Calculations on FeNiPd4 (Cmmm, no. 65) with r²SCAN yield an elastic modulus c11 of 250 GPa, an elastic modulus c12 of 161 GPa, an elastic modulus c13 of 141 GPa, an elastic modulus c22 of 239 GPa, an elastic modulus c23 of 162 GPa and an elastic modulus c33 of 249 GPa.
Calculations on LaMg4Rh2 (P42/mnm) with r²SCAN yield an elastic modulus c11 of 96.2 GPa, an elastic modulus c12 of 40.3 GPa, an elastic modulus c13 of 66.4 GPa, an elastic modulus c33 of 86.3 GPa, an elastic modulus c44 of 36.3 GPa and an elastic modulus c66 of 35.6 GPa.
With r²SCAN, we obtain for Ca3HfZr2As6 (C2/m, no. 12) an elastic modulus c46 of 19.5 GPa.
With r²SCAN, we obtain for BaVF7 (P2_1/m, no. 11) an elastic modulus c44 of 18.9 GPa, an elastic modulus c55 of 30.5 GPa, an elastic modulus c66 of 19.9 GPa, an elastic modulus c15 of 1.0 GPa, an elastic modulus c25 of -5.8 GPa and an elastic modulus c35 of 10.3 GPa.
With r²SCAN, we obtain for Y2FeCu (Amm2, no. 38) an elastic modulus c11 of 99.6 GPa, an elastic modulus c12 of 57.3 GPa, an elastic modulus c13 of 50.6 GPa, an elastic modulus c22 of 93.0 GPa, an elastic modulus c23 of 45.2 GPa and an elastic modulus c33 of 97.8 GPa.
With r²SCAN, we obtain for syngenite K2Ca(SO4)2·H2O an elastic modulus c46 of 0.2 GPa.
Calculations on La2AgGa3 (Fmmm, no. 69) with r²SCAN yield an elastic modulus c44 of 49.4 GPa, an elastic modulus c55 of 30.4 GPa and an elastic modulus c66 of 31.3 GPa.
Calculations on Sr2Ga (C2/m) with r²SCAN+rVV10 yield an elastic modulus c44 of 18.9 GPa, an elastic modulus c55 of 14.1 GPa, an elastic modulus c66 of 8.6 GPa, an elastic modulus c15 of 2.5 GPa, an elastic modulus c25 of -1.3 GPa and an elastic modulus c35 of -1.2 GPa.
With r²SCAN, we obtain for Sc3Zn2Sn (Cmmm) an elastic modulus c11 of 156 GPa, an elastic modulus c12 of 11.5 GPa, an elastic modulus c13 of 79.7 GPa, an elastic modulus c22 of 155 GPa, an elastic modulus c23 of 61.4 GPa and an elastic modulus c33 of 91.5 GPa.
Calculations on Nb3O5 (Cc, no. 9) with r²SCAN yield an elastic modulus c46 of -16.3 GPa.
With r²SCAN, we obtain for NiSn (Pbam, no. 55) an elastic modulus c44 of 66.2 GPa, an elastic modulus c55 of 73.5 GPa and an elastic modulus c66 of 44.8 GPa.
Calculations on YMg2Au (Cmcm, no. 63) with r²SCAN yield an elastic modulus c44 of 27.3 GPa, an elastic modulus c55 of 56.6 GPa and an elastic modulus c66 of 34.6 GPa.